Compound, Space group, System, Method, Remark, Result
In₅AlP₅As, "Pm, No. 6", "neutral aluminum on the indium site (site 5 of 5), supercell of 24 atoms", rev-vdW-DF2, -, calculated max. energy gap near E_F 0.614 eV; calculated E_gap (HOMO-LUMO) 0.614 eV
Ag₂MnI₄, "P4̄2m, No. 111", "copper at the manganese position, substitution level 1/4", HSE06+D3(BJ), -, largest single-site spin moment (m_max) 4.478 μB
Sc₂IrPt, "Cmmm, No. 65", "neutral iridium monovacancy, supercell of 32 atoms", r2SCAN+SOC, -, DOS near E_F (about ±0.4 eV) 0.466 states/eV per atom
MgTeMoO₆, "P2₁2₁2, No. 18", -, SOGGA11, doubtful: it includes the strain energy of another functional's geometry, E_f -1.5 eV/atom
Ca₂La₃Sn₃, "P6₃/mcm, No. 193", "neutral hydrogen interstitial, pure-element reservoirs, 32-atom supercell", optPBE-vdW, doubtful: it includes the strain energy of another functional's geometry, formation energy -1.0 eV
(110)-oriented MgCdSSe surface, "P4/mmm, No. 123", 10.9 Å slab, r2SCAN, -, ionization potential (IP) 5.2 eV
(101)-oriented Zr₄Ag surface, "I4/mmm, No. 139", 9.4 Å slab, HSE06, doubtful: it includes the strain energy of another functional's geometry, γ_surf 1.8 J/m²
(100)-oriented In₂GaAlTe₄ surface, "I4̄2m, No. 121", 4.1 Å slab, HISS, -, electron affinity 4.6 eV
Cr₃Si, "Pm3̄n, No. 223", "sodium at the silicon position, substitution level 1/8", MS1, -, DOS near E_F (about ±0.4 eV) 0.671 states/eV per atom
Nb₂MoSe₆, "P1̄, No. 2", -, r2SCAN+D3(BJ), -, DOS near E_F (about ±0.4 eV) 0.336 states/eV per atom
MoWPt4, C2/m, -, PET-OMAD-S (machine-learned potential), -, mean atomic volume 15 Å³/atom
CoPt₂O₆, "P3̄1m, No. 162", -, PBEsol, -, lowest zone-centre optic mode frequency (negative when imaginary) 155.8 cm-1
YWO4, Cmmm, "(010) surface, 6.9 Å film", r2SCAN, -, γ_surf 0.7 J/m²
(100)-oriented Pd₄AuIn surface, "C2/m, No. 12", 16.8 Å slab, LDA, doubtful: it includes the strain energy of another functional's geometry, γ_surf 1.9 J/m²
(110)-oriented WMo₂Cr surface, "P4mm, No. 99", 8.7 Å slab, LDA, doubtful: it includes the strain energy of another functional's geometry, γ_surf 3.3 J/m²
Sc3Rh2Al, P4/mmm, "neutral Rh vacancy, 24-atom cell, from the pure elements", HSE06, doubtful: it includes the strain energy of another functional's geometry, formation energy 3.0 eV